DFT results

| compound | symmetry | system | functional | remark | result |
|---|---|---|---|---|---|
| silicon (Si) | - | As_Si-S_Si complex, charge +1, atom: As with 3 Si at 2.37 Å, part of the defect | PBEsol ΔSCF on r²SCAN geometries | such values missed their lab check; one k-point can split like atoms by about 0.3 eV | As 3d XPS chemical shift vs. As on the Si site (q = +1) -1.03 eV |
| gas-phase dissociative ionization e⁻ + SiMe2Cl → SiMe2⁺ + Cl + 2 e⁻ | - | - | r²SCAN-D4//ωB97X-D3(BJ) | not checked against measurements | 0 K thermochemical threshold energy 11.59 eV |
| reaction ZrCl₂(OH)(g) → ZrCl(OH)(g) + Cl(g) | - | - | B2GP-PLYP-D3(BJ)//ωB97X-D3(BJ) | not checked against measurements; a ground state's spin is unsure | ΔE_diss(0 K) 5.38 eV |
| ZrBe₅ | P6/mmm | r2SCAN structure | DFT (PBEsol) | - | a-axis ρ₀λ figure of merit in the constant-mean-free-path approximation 19.8 ×10⁻¹⁶ Ω m²; resistivity–mean free path product for transport along c, constant-λ approximation 20.1 ×10⁻¹⁶ Ω m²; ρλ (constant λ, from direction-averaged σ) 19.9 ×10⁻¹⁶ Ω m² |
| gas-phase abstraction Ir(EtCp)(chd) + OH → Ir(cyclo[C(CHCH3)CHCHCHCH])(chd) + H2O | - | chd: 1,3-cyclohexadiene | ωB97M-V//ωB97X-D3(BJ) | - | Eckart κ(T) for the highest transition state at T = 100 °C 1; Eckart κ(T) for the highest transition state at T = 200 °C 1; Eckart κ(T) for the highest transition state at T = 300 °C 1; Eckart κ(T) for the highest transition state at T = 400 °C 1 |
| splitting of molecularly adsorbed N₂ into 2 N adatoms on the Si-terminated IrSi(011) facet (axes ordered b < a < c) | - | - | optB88-vdW//rev-vdW-DF2 | not checked against measurements | reaction energy at infinite separation of the adsorbed species 1.56 eV |
| CHC(O)CHC(C)O* + O* → CC(O)CHC(C)O* + OH* on Rh(211) | - | - | r²SCAN+rVV10//rev-vdW-DF2 | not checked against measurements; the slab's lower magnetic state isn't used | reaction energy at infinite separation of the adsorbed species -0.79 eV |
| amorphous SiO2 with 4.1 OH per nm² | - | reaction O-H* + Ru(EtCp)2 → O-Ru(EtCp)* + EtCpH (Ru(EtCp)2 = bis(ethylcyclopentadienyl)ruthenium) at a full inhibitor layer of butanoic acid (bound by nPrCOOH + OH* → C4H7O2* + H2O; 3.4 per nm²), less one molecule per cell,, 1.45 nm² cell | r²SCAN+rVV10 | not checked against measurements; one patch of a glass that a learned potential made; the slab has a lower form | reaction energy to the adsorbed products, relative to the separated reactants 0.44 eV |
| oxygen vacancy (V_O) in amorphous indium gallium zinc oxide with In:Ga:Zn = 1:2:1 | - | 171-atom sample no. 6 | HSE06 + transition-state theory with r²SCAN prefactors | a learned potential made the glass; not checked against measurements | log10 D (cm²/s) at 100 °C, q = +2 -19.2; log10 D (cm²/s) at 200 °C, q = +2 -15.4; log10 D (cm²/s) at 300 °C, q = +2 -13.0; log10 D (cm²/s) at 400 °C, q = +2 -11.3 |
| cluster of 5 Ru atoms on the clean Ti termination of TiN(111) | - | lowest flat-lying form | DFT (PBEsol) | includes a change of the slab's own moment; the slab's magnetism may be an artefact | minimum Ru–Ru distance within the cluster 2.70 Å; shortest adsorbate–Ti(surface) distance 2.34 Å; net Bader charge of the cluster -3.99 e; net spin magnetization of the cluster by Hirshfeld partitioning 0.0 μB; cluster adhesion energy referenced to the unrelaxed gas-phase cluster in its supported shape (positive means bound) 23.17 eV |
| HfCp2Me2 adsorbed on bare Mo(110) | - | coverage 0.89 per nm², reacted: split into HfC11H13 (on Mo) and CH3 (on Mo), 1 Hf-C and 1 C-H bonds opened and 1 Hf-H bond formed | rev-vdW-DF2 | the same calculation in r2SCAN+rVV10 missed its lab check; other products may be lower | ΔE_ads, reactive, from the gas phase (exothermic < 0) -3.34 eV |
| reduced-density amorphous InGaZnO₄ (ρ = 5.53 g cm⁻³) | - | Zn atom (neighbours O at 1.91, 1.99 and 1.99 Å; nearest metal Zn at 2.79 Å; 2.22 Å from the defect) at an O vacancy (charge +1; the missing O was bonded to 3 In and 1 Zn; nearest metals In at 1.9 Å, Zn at 2.2 Å, In at 2.5 Å, In at 2.8 Å and In at 2.9 Å) | LAK on r²SCAN geometries | not checked against measurements; a learned potential made the glass; the isotropic part lacks core polarization; this form is never the stable one in HSE06 | isotropic part of the ⁶⁷Zn hyperfine interaction 170 MHz; principal ⁶⁷Zn HFCC (smallest in magnitude) 158 MHz; intermediate-magnitude principal value of the ⁶⁷Zn hyperfine tensor 163 MHz; largest-magnitude principal component of the zinc-67 hyperfine interaction 189 MHz |